Cu (space group Fm-3m), solute Al on the (100) surface, unreconstructed, with the step along [011], on the vicinal (9 -1 1) surface with terraces 11.4 Å wide, one Al per 7.6 Å of step, with Al as an adatom on the terrace
functional: PBEsol
height above the unrelaxed terrace: 1.62 Å
shortest Al-Cu distance: 2.43 Å